DFT results

tetragonal magnesium germanium nitride [I-42d] by DFT-r2SCAN -> volume 12 Å³ per atom